Simulation summary

* BaZnSiO4 [#173], (11-20)-oriented surface, top layer a half-occupied layer of Ba, then O, from the bulk band edges: HSE06 ionization potential 6.0 eV
* K2AgSb3O9 [#201], self-localized electron: r²SCAN (remark: no self-trapped carrier was found) trapping energy 0.00 eV
* YbMo6Se8 [#148], (11-20)-oriented surface, top layer a half-occupied layer of Se, then a half-occupied layer of Se and Mo: r²SCAN outer atoms move out from slab middle (Se) 0.06 Å
* Dy2OS2 [#14], point defect N_O, in the growth that favours it most: r2SCAN with HSE06 band edges formation energy with Fermi level at valence band top (charge +3) 0.23 eV, formation energy with Fermi level at valence band top (charge +2) 0.35 eV, formation energy with Fermi level at valence band top (charge +1) 0.72 eV, formation energy with Fermi level at valence band top (charge -1) 2.45 eV
* Ba3Mo2O7 [#139], (105)-oriented surface, top layer O, then a half-occupied layer of O, O and Ba: r2SCAN+U surface energy 1.1 J/m²
* diamond-cubic Ge, O_i-Sn_Ge associate: HSE06 binding energy (positive if they attract) (Fermi level at the valence band's top) -0.07 eV, binding energy (positive if they attract) (Fermi level at mid-gap) -0.07 eV, binding energy (positive if they attract) (Fermi level at the conduction band's bottom) -0.07 eV, binding energy (positive if they attract) (between neutral defects) -0.07 eV
* Zr5Rh2In4 [#55], paired In-on-Zr and Zr-on-In antisites, charge: 0: r²SCAN energy to exchange two nearby atoms 2.00 eV
* vacancy-ordered double perovskite Rb2TeI6 [#128], (101)-oriented surface, top layer I, then RbI: r2SCAN+rVV10 outer atoms move out from slab middle (I) -0.06 Å